First-principles data

With TASK, we obtain for a Si vacancy near the interface of nitridated SiO2 with the polar faces of 4H-SiC (3.8 Å into the 4H-SiC from interface 2, the C face, (000-1), of 4H-SiC against nitrided SiO2, at a site bonded to 4 C) (remark: one site in one model; a metastable level in HSE06; the defect moves or rebonds away from this site; its rebonding leaves an atom further out short of a bond; the same calculation in HSE06 missed its lab check) a transition level above valence band of 4H-SiC (+1/0) of 1.96 eV.